First-principles data

Calculations on rhombohedral Sr2BaP2O8 in R-3m (biaxial ε_∥ = +1.5%, (0001) plane) with SevenNet-l3i5+D3(BJ) (machine-learned potential) yield a ΔE vs. the undeformed cell of 2.936 meV/atom and a mean in-plane stress (negative in compression) of 2.274 GPa.
Calculations on hexagonal ZnMg2O3 in P-6m2 (uniaxial [1-100] strain of +1.2%) with MACE-MPA-0 (machine-learned potential) yield a ΔE vs. the undeformed cell of 0.415 meV/atom and a stress along the uniaxial loading direction (positive for tension) of 0.984 GPa.
With GGA-PBEsol, we obtain for orthorhombic Ru3TaTi2 in Cmmm (applied [001]–[100] shear of +1.5%) a ΔE vs. the undeformed cell of 1.004 meV/atom and a shear stress τ of 1.472 GPa.
Calculations on ScInN2 in R-3m (-1.6% biaxial strain in the (0001) plane) with GGA-PBEsol yield a ΔE vs. the undeformed cell of 8.675 meV/atom and a mean in-plane stress (negative in compression) of -7.522 GPa.
With GGA-PBEsol, we obtain for tetragonal SnZrSr2O6 in I4/m (biaxial ε_∥ = -1%, (110) plane) a ΔE vs. the undeformed cell of 2.893 meV/atom and a mean in-plane stress (negative in compression) of -3.523 GPa.
Calculations on trigonal MoWS2Se2 in P3m1 (+4.5% (0001) biaxial strain, out-of-plane dimension fixed) with PBE+D3(BJ) yield a ΔE vs. the undeformed cell of 55.25 meV/atom and a mean in-plane stress (negative in compression) of 9.879 GPa.
Calculations on Cs2GeCl6 in Fm-3m (-2.25% biaxial strain in the (001) plane, other dimensions held) with GGA-PBEsol yield a ΔE vs. the undeformed cell of 3.263 meV/atom and a mean in-plane stress (negative in compression) of -0.701 GPa.
Calculations on rhombohedral Ga5In2As7 in R3m (biaxial ε_∥ = +1%, (0001) plane) with PET-OMAD-S (machine-learned potential) yield a ΔE vs. the undeformed cell of 1.774 meV/atom and a mean in-plane stress (negative in compression) of 1.202 GPa.
With GGA-PBE, we obtain for PtSn4 in Ccce (+3% uniaxial strain along [001]) (remark: doubtful: the k-mesh, or the interpolation on it, may be too coarse) a ΔE vs. the undeformed cell of 6.035 meV/atom and a stress along the uniaxial loading direction (positive for tension) of 2.772 GPa.
With MACE-MPA-0 (machine-learned potential), we obtain for Fe2PtNi9 in P4/mmm (+3% biaxial strain in the (001) plane, other dimensions held) a ΔE vs. the undeformed cell of 26.89 meV/atom and a mean in-plane stress (negative in compression) of 11.52 GPa.
Calculations on TaW3Mo3 in Cm (+0.5% biaxial strain in the (001) plane) with EAM (force field) yield a ΔE vs. the undeformed cell of 1.192 meV/atom and a mean in-plane stress (negative in compression) of 2.357 GPa.
Calculations on 6H-SiC (biaxial ε_∥ = -1%, (0001) plane) with MACE-MPA-0 (machine-learned potential) yield a ΔE vs. the undeformed cell of 3.811 meV/atom and a mean in-plane stress (negative in compression) of -5.861 GPa.